| Crystal | Case | Method | Remark | Binding energy (positive if bound) relative to interstitial F 7.3 Å into the 4H-SiC (Fermi level at the VBM of 4H-SiC) [eV] | Binding energy (positive if bound) relative to interstitial F 7.3 Å into the 4H-SiC (Fermi level at mid-gap of 4H-SiC) [eV] | Binding energy (positive if bound) relative to interstitial F 7.3 Å into the 4H-SiC (Fermi level at the CBM of 4H-SiC) [eV] |
|---|---|---|---|---|---|---|
| C dangling bond (backed by three Si) with added F near the interface of nitrided SiO2 on the polar faces of 4H-SiC | 1.0 Å into the 4H-SiC from interface 2, the C face, (000-1), of 4H-SiC against nitrided SiO2 | HSE06 hybrid DFT | one site in one model; the site was built around H, so may be tight; a lower structure may be missing; not checked against measurements | 3.41 | 3.91 | 0.92 |